DFT results

MnFe3 (space group Cmmm) by SevenNet-l3i5 (machine-learned potential) (remark: without LO-TO splitting) → maximum zone-center phonon frequency (no LO-TO splitting) 255 cm⁻¹
low quartz (O2Si), (0001) face, 9.1 Å thick film by HSE06@PBE → EA 4.1 eV; vs experiment: O2Si (amorphous): electron affinity 0.9 eV (300 K, approximate)
CuPt-ordered In2AsSb (space group R3m), (11-20) surface, 8.9 Å film by PBE → EA 3.9 eV
orthorhombic LaTh3Zn2 (space group Fmm2) by PBEsol → average DOS within approximately ±0.4 eV of the Fermi level 1.173 states/eV per atom
h-O3W (space group P6/mmm), neutral O vacancy defect (site 1 of 2), supercell of 24 atoms by PBEsol (remark: doubtful: the moment doesn't fit the electron count, so bands are partly filled on this k-mesh) → total spin magnetic moment of the cell 0.667 μ_B, maximum local spin moment 0.163 μ_B
cubic W (space group Im-3m), (111) face, 15.6 Å thick film by PBE → average distance from each atom to its closest neighbor 2.658 Å, film thickness measured between the outermost atomic centers 14.14 Å, shortest interatomic distance d_min 2.498 Å
rhombohedral BeHg2Te5Zn2 (space group R3m), (11-20) face, 4.4 Å thick film by PET-MAD-S 1.6+D3(BJ) (machine-learned potential) → E_surf 0.3 J m⁻²
monoclinic CoO4Zn3 (space group Pm), Mg at the Zn position (site 3 of 3), on 1 of 12 sublattice sites by PBE (remark: doubtful: it includes the strain energy of another functional's geometry) → substitution energy E_sub -2.3 eV